Simulation summary

## (01-12) InF₃, ligand transfer F* + Hhfac → hfac* + HF, which hands hfac to a top In atom (originally bonded to 6 F), 1.17 nm² supercell
transition-state theory on ωB97M-V//r²SCAN+rVV10 results
remark: r2SCAN+rVV10 missed its lab check on barriers; the products lie above the transition state
log10 of the rate coefficient in s⁻¹ for crossing the activation barrier from the adsorbed state, 150 °C: 8.5
log10 of the rate coefficient in s⁻¹ for crossing the activation barrier from the adsorbed state, 250 °C: 9.4
log10 of the rate coefficient in s⁻¹ for crossing the activation barrier from the adsorbed state, 350 °C: 10.0

## adsorbate-free Ru(0001), surface Ru atom (bonded to H and 9 Ru; level with the adsorbate-free surface's top heavy atom; one of 2 alike) beside the adsorbed product of the step EtSH → SEt* + H* (EtSH dissociates at a bond to H), θ = 0.99 nm⁻²
r²SCAN ΔSCF on r²SCAN+rVV10 geometries results
remark: its lab check passed, but had no case like this; the product may have lower forms
Ru 3d5/2 core-level binding energy relative to EF (calibrated against one experimental peak): 279.68 eV
Ru 3d5/2 chemical shift referenced to the substrate's own Ru 3d5/2 line: -0.31 eV
Ru 3d5/2 CLS in the initial-state approximation, relative to the substrate peak: -0.24 eV
final-state contribution to the Ru 3d5/2 core-level shift relative to the substrate peak: -0.07 eV

## a-SiO₂ (4.1 OH/nm²), reaction O-H* + Hf(MeCp)2Me2 → O-Hf(MeCp)Me2* + MeCpH (Hf(MeCp)2Me2 = dimethylbis(methylcyclopentadienyl)hafnium), cell footprint 1.45 nm², gas pressure set to 10 Pa
transition-state theory on r²SCAN+rVV10 results
remark: this method missed its lab check on sticking probabilities; one patch of a glass that a learned potential made; the saddle may be that of another motion; the slab has a lower form; with estimated vibrations
log10 of the net rate per site in s⁻¹ at 150 °C, ignoring competing reactions: -5.4
log10 of the net rate per site in s⁻¹ at 250 °C, ignoring competing reactions: -4.9
log10 of the net rate per site in s⁻¹ at 350 °C, ignoring competing reactions: -4.4
log10 of the net rate per site in s⁻¹ at 450 °C, ignoring competing reactions: -4.1

## second transition state in the aqueous cleavage of the Si-O bond of SiF3-OSi(OH)3 (a cluster model of SiO2) by acid hydrolysis with H3O⁺, 3 further explicit waters, etchant at 1 mol/L, associative path; at this point: 2 H transfers
ωB97M-V/SMD//B3LYP-D4 results
Wiberg bond order between the central Si and the leaving O: 0.68
intrinsic atomic orbital (IAO) charge on the Si center: 2.04 e
intrinsic atomic orbital (IAO) charge of the departing oxygen: -1.02 e

## amorphous In-Ga-Zn oxide (In:Ga:Zn = 3:1:2), O atom (bonded to 1 In, 1 Ga and 2 Zn at 1.87 to 2.15 Å), defect-free, quenched sample 1
r²SCAN results
remark: such values missed their lab check; a learned potential made the glass
¹⁷O quadrupole coupling constant (C_Q): 2.79 MHz
EFG tensor asymmetry: 0.61

## HfO2 (Pca21), N on O's site next to a vacancy of O, in its lowest form at each charge
HSE06 results
remark: the supercell may bias an open shell's anisotropy; not checked against measurements
biaxial strain coefficient of the formation energy, (001) plane, tensile strain positive, charge state q = 0: 37 meV/%
strain coefficient of the formation energy for uniaxial stress along [100], tension positive, charge state q = 0: 18 meV/%

## the aqueous cleavage of the Si-O bond of SiH-O at a corner of the cage Si4O6, whose other corners bear H (a cluster model of hydrogen silsesquioxane) by HF with H3O⁺, 3 further explicit waters, etchant at 1 mol/L, its parts already together, associative path
LC-ωPBE-D3(BJ)/SMD//B3LYP-D4 results
remark: this method missed its lab check; the change with temperature is unreliable
base-10 logarithm of the per-bond Eyring rate in s⁻¹ at 80 °C and a pre-associated etchant concentration of 1 mol L⁻¹: 4.4

## Cu(111) (clean) vs. a-HfO₂ (6.7 OH nm⁻²), initial uptake of HfCl4 after the inhibitor bis(dimethylamino)dimethylsilane (100 Pa; a full layer wherever it stays), under 10 Pa of precursor
transition-state theory on rev-vdW-DF2//r²SCAN+rVV10 (no better than guessing on published processes) results
remark: this method missed its lab check on sticking probabilities; first steps on ideal surfaces, not a film's selectivity; one patch of a glass that a learned potential made; the limits are for a further step that takes 1 s or no time; this approach missed its lab check on selectivity; uptake on HfO2 may be too high
lower limit of log10 of the uptake-rate ratio Cu(111)/HfO₂ at 150 °C: -8.8
lower limit of log10 of the uptake-rate ratio Cu(111)/HfO₂ at 250 °C: -10.2
lower limit of log10 of the uptake-rate ratio Cu(111)/HfO₂ at 350 °C: -11.1
orders of magnitude by which uptake on Cu(111) is faster than on HfO₂ at 150 °C, upper limit: 0.0
orders of magnitude by which uptake on Cu(111) is faster than on HfO₂ at 250 °C, upper limit: 1.9
orders of magnitude by which uptake on Cu(111) is faster than on HfO₂ at 350 °C, upper limit: 2.4

## pre-reactive complex for the protonolysis reaction ScBr₃ + HCl → ScBr₂Cl + HBr in the gas phase, multiplicity = 1
ωB97X-D3(BJ) results
entropy relative to the separated reactants at 298 K and 1 bar: -116.5 J/(mol K)
overall charge on the first reactant's atoms by Hirshfeld (stockholder) partitioning: -0.27 e

## GaN, carbon dopant on a gallium site (C_Ga), dopant-favourable growth limit, (Δμ_C, Δμ_Ga) = (0, -0.27) eV with respect to the elements
r²SCAN with HSE06 band edges results
remark: not checked against measurements
formation energy E_f of the defect with charge +1 for a Fermi level at the top of the valence band: 2.65 eV
formation energy E_f of the defect with charge -1 for a Fermi level at the top of the valence band: 9.42 eV
formation energy with the Fermi level at midgap: 4.25 eV

## SiCl₄ adsorbed on Ge(100)-(2×1) with one OH and one H per dimer, all OH on the same side of the row, associative (non-dissociative) adsorption at 0.78 nm⁻²
r²SCAN+rVV10 results
remark: not checked against measurements; at best metastable, as a reacted form is lower in r2SCAN+rVV10
binding energy to the surface (negative if bound): -0.51 eV

## substitutional Cl on the O site in amorphous Ga-Zn-O (Ga:Zn = 1:5), O site, pre-defect bonds 1.82/1.84 Å to Ga and 1.98 Å to Zn, EF = EC, vs. ½Cl₂ and ½O₂
DD-PBE0 results
remark: a learned potential made the glass; not checked against measurements; one site in one model
ΔEf (charge +1): 2.76 eV

## the reaction Ta(CH3)3Cl2* → Ta(CH3)2Cl2* + CH3* on Si-terminated TaSi2(10-12)
RPBE//rev-vdW-DF2 results
remark: this method puts whole depositions too far uphill; the surface itself rearranges
energy of reaction with all species adsorbed separately: -1.20 eV

## clean platinum (111) surface, reaction Ru(tmm)(CO)3 → C7H5O3Ru* + H* (by C-H scission; Ru(tmm)(CO)3 = tricarbonyl(trimethylenemethane)ruthenium) at a full inhibitor layer of ethanol (bound by EtOH → C2H5O* + ½ H2; 4.2 per nm²), cell footprint 1.67 nm², gas pressure set to 10 Pa
transition-state theory on r²SCAN+rVV10 results
remark: not checked against measurements; assumes that the H is carried off; the reference layer relaxed to a lower form; with estimated vibrations
log10 of the net rate per site in s⁻¹ at 150 °C, ignoring competing reactions: -17.0
log10 of the net rate per site in s⁻¹ at 250 °C, ignoring competing reactions: -14.2
log10 of the net rate per site in s⁻¹ at 350 °C, ignoring competing reactions: -12.2

## clean tungsten (110) surface, reaction MoCl5 → MoCl4* + Cl* at a full inhibitor layer of acetic acid (bound by AcOH → C2H3O2* + ½ H2; 7.4 per nm²), less one molecule per cell,, surface cell area 1.48 nm²
rev-vdW-DF2//r²SCAN+rVV10 results
remark: not checked against measurements; the adsorbed precursor is ionized, so this holds only at about one per cell; the inhibitors move aside, over an unknown barrier
surface reaction barrier starting from the adsorbed state: 1.38 eV

## W-O bond breaking by HF(aq) in WO₃ modeled as a WO₂(OH)-OWO₂OH cluster, 3 additional explicit waters, etchant concentration 1 mol/L, via initial coordination of the entering group to the metal
PBE0-D3(BJ)/SMD//B3LYP-D4 results
remark: this method missed its lab check; in ωB97M-V/SMD it lies below a neighboring minimum, so is no barrier from that side; includes the metal's uptake of water; the metal may hold too few waters; forms with a further bridge, which can be much lower, were left out
Gibbs energy of activation Δ‡G for TS1 measured from the isolated reactants (formation of the W-F bond, 25 °C): -6.6 kJ/mol